Computed values

## Zr₅Ga₃C [P6₃/mcm]
DFT-r2SCAN results
shear modulus: 75 GPa
Young's modulus (Y): 187 GPa

## LiUF₅ [I4₁/a]
r2SCAN+rVV10 results
shear modulus: 46 GPa
Young's modulus (Y): 117 GPa

## Cu2MgSiSe4 [I-42m]
DFT-r2SCAN results
shear modulus: 26 GPa
Young's modulus (Y): 70 GPa

## inverse spinel zinc orthostannate [Imma]
r2SCAN+rVV10 results
shear modulus: 65 GPa
Young's modulus (Y): 173 GPa

## Cd₄BeSe₅ [I4̄]
r2SCAN+rVV10 results
shear modulus: 19 GPa
Young's modulus (Y): 53 GPa

## NaW₂O₆ [Fm3̄m]
DFT-r2SCAN results
shear modulus: 131 GPa
Young's modulus (Y): 333 GPa

## Y₁₆CuRu₁₅O₄₈ [P1̄]
DFT-r2SCAN results
shear modulus: 68 GPa
Young's modulus (Y): 184 GPa

## CuMn2O6 [P-31m]
r2SCAN+U+rVV10 results
shear modulus: 79 GPa
Young's modulus (Y): 206 GPa

## Zr₅MoN₆ [C2/m]
DFT-r2SCAN results
shear modulus: 143 GPa
Young's modulus (Y): 366 GPa

## NiSi₆₄ [R3̄m]
DFT-r2SCAN results
shear modulus: 68 GPa
Young's modulus (Y): 165 GPa

## L12 YPt3 [Pm-3m]
DFT-r2SCAN results
shear modulus: 76 GPa
Young's modulus (Y): 201 GPa

## La₃PI₃ [I4₁32]
DFT-r2SCAN results
shear modulus: 19 GPa
Young's modulus (Y): 49 GPa

## Sr₇Cu₈MnO₁₆ [I4̄m2]
r2SCAN+U results
shear modulus: 58 GPa
Young's modulus (Y): 149 GPa

## L10 FePt [P4/mmm]
DFT-r2SCAN results
shear modulus: 89 GPa
Young's modulus (Y): 234 GPa

## Ca₂Pt₂Ga [C2/c]
DFT (LDA) results
shear modulus: 38 GPa
Young's modulus (Y): 101 GPa

## LaMgRu [C2/m]
DFT-r2SCAN results
shear modulus: 21 GPa
Young's modulus (Y): 56 GPa